GGA-PBEsol run on Mg3MnO4 in C2/m, uniaxial strain ε = -0.75% along [001] finished: magnetic moment per atom = 0.00 Bohr magnetons per atom
GGA-PBEsol run on BeVN2 in P6_3/mmc finished: magnetic moment per atom = 0.14 Bohr magnetons per atom
GGA-PBEsol run on KCuVN2 in P-4m2, +2% uniaxial strain along [110] finished: magnetic moment per atom = 0.19 Bohr magnetons per atom
GGA-PBEsol run on L21 Ni2MnSn, +1.6% (111) biaxial strain, out-of-plane dimension fixed finished: magnetic moment per atom = 1.00 Bohr magnetons per atom [experiment: unstrained Ni2MnSn (Fm-3m): saturation moment per atom = 1.02 μB]
revPBE run on CuCoSeTe, 2D sheet finished: magnetic moment per atom = 0.61 Bohr magnetons per atom
GGA-PBEsol run on FeCoPt6 in P4mm finished: magnetic moment per atom = 0.00 Bohr magnetons per atom
PW91 run on MnFePtNi5 in Amm2 finished: magnetic moment per atom = 1.21 Bohr magnetons per atom
GGA-PBE run on TaNb3Co8 in R3m, uniaxial strain ε = -0.8% along [0001] (remark: doubtful) finished: magnetic moment per atom = 0.11 Bohr magnetons per atom